Simulation summary

Crystal & Space group & System & Functional & Remark & Result \\
\hline
rhombohedral Al4 Ni3 & R-3m & applied [0001]–[1-100] shear of +6.75% & DFT (PBE) & - & mean density of states in a window of roughly ±0.2 eV centred on E_F 0.564 states/eV per atom \\
orthorhombic ordered Ba0.5Sr0.5ZrO3 & Pmm2 & -1.5% strain applied along the [010] axis & r2SCAN meta-GGA & doubtful & harmonic mean of the directional hole effective masses 1.400 m₀ \\